Computed values

r2SCAN + defect scattering theory run on TiAl2 (Cmmm), in the setting with a < b (remark: not checked against measurements; it's magnetic in only some functionals) finished: residual resistivity per at.% excess Ti in the dilute limit, with Ti_Al antisites at the 2b Al site = 23.4 micro-ohm cm
PBEsol + defect scattering theory run on TiSi2 (Fddd), a < b < c axis setting (remark: not checked against measurements) finished: residual resistivity per at.% excess Ti in the dilute limit, with Ti_Si antisite defects = 27.8 micro-ohm cm